InAs (F-43m) at a substitutional Mn doping level of 5.6×10²⁰ cm⁻³ (In-site dopant fraction x = 3.12%), neutral dopants in a periodic supercell, lattice constants fixed at the undoped r2SCAN+rVV10 values, without SOC / r²SCAN (remark: not checked against measurements) / theoretical bandgap of the undoped material: 0.134 eV
AlSb (F-43m) with Sn on 3.12% of the Al sites (5.4×10²⁰ cm⁻³), periodic array of neutral dopants, at the undoped r2SCAN+rVV10 lattice, no spin-orbit coupling / r²SCAN (remark: not checked against measurements) / theoretical bandgap of the undoped material: 1.469 eV
GaAs (F-43m) with F on 6.25% of the As sites (1.4×10²¹ cm⁻³), periodic array of neutral dopants, at the undoped r2SCAN lattice, site symmetry mm2, no spin-orbit coupling / HSE06 on r²SCAN geometries (remark: not checked against measurements) / theoretical bandgap of the undoped material: 1.300 eV
1.56 at.% S-substituted Si (Fd-3m, impurity density 7.7×10²⁰ cm⁻³), periodic neutral impurities, r2SCAN lattice of the undoped host, spin-orbit coupling neglected / HSE06 on r²SCAN geometries (remark: not checked against measurements) / theoretical bandgap of the undoped material: 1.142 eV
Si3Ge (space group P-4m2) in which Ga replaces 1.56% of the Ge atoms (1.9×10²⁰ cm⁻³), ordered alloy, periodic dopants in charge state q = 0, undoped lattice parameters from r2SCAN, w/o SOC / TASK on r²SCAN geometries (remark: not checked against measurements) / theoretical bandgap of the undoped material: 0.756 eV
BP (F-43m) at a substitutional C doping level of 6.7×10²⁰ cm⁻³ (P-site dopant fraction x = 1.56%), periodic neutral impurities, r2SCAN lattice of the undoped host, spin-orbit coupling neglected / LAK on r²SCAN geometries (remark: not checked against measurements) / theoretical bandgap of the undoped material: 1.770 eV
SiC (polytype 3C, space group F-43m, dopant Cd, Si-site dopant occupancy 6.25%, concentration 3.0×10²¹ cm⁻³), periodic neutral impurities, r2SCAN lattice of the undoped host, spin-orbit coupling neglected / TASK on r²SCAN geometries (remark: not checked against measurements) / theoretical bandgap of the undoped material: 1.990 eV